Simulation summary

* La2ScTe [R-3m]: HSE lowest optical phonon at the zone centre (negative if imaginary) 79.41 cm⁻¹
* TiCo5Ge4 [P4/mmm]: PET-OMat-S (machine-learned potential) lowest optical phonon at the zone centre (negative if imaginary) 42.21 cm⁻¹
* MoPd7 [I4/mmm]: HSE lowest optical phonon at the zone centre (negative if imaginary) 97.26 cm⁻¹
* 2H-ZnS, +3% biaxial (11-20) strain at constant perpendicular cell length: CHGNet 0.3.0 (machine-learned potential) lowest optical phonon at the zone centre (negative if imaginary) 87.21 cm⁻¹
* MgTaAg6 [P4/mmm]: EAM (force field) lowest optical phonon at the zone centre (negative if imaginary) 74.94 cm⁻¹
* CClN [Pmmn], P = 1.5 GPa: rVV10 lowest optical phonon at the zone centre (negative if imaginary) 87.75 cm⁻¹
* SnSi6C7 [Imm2]: PET-OMat-S (machine-learned potential) lowest optical phonon at the zone centre (negative if imaginary) 126.8 cm⁻¹
* perovskite YGaO3: MACE-MPA-0+D3(BJ) (machine-learned potential) lowest optical phonon at the zone centre (negative if imaginary) 107.9 cm⁻¹